Within GGA-PBEsol, intergranular titanium diffusion along the Σ3(112)[1-10] symmetrical tilt boundary in fcc copper (remark: the same calculation in r2SCAN missed its lab check) is found to have a migration barrier of the pair of substitutional Ti and a vacancy on Cu sites (along [1-10]) of 0.60 eV, a migration barrier of the pair of substitutional Ti and a vacancy on Cu sites (along [11-1]) of 1.06 eV, a migration barrier of the Ti interstitial or interstitialcy (along [1-10]) of 0.76 eV and a migration barrier of the Ti interstitial or interstitialcy (along [11-1]) of 0.98 eV.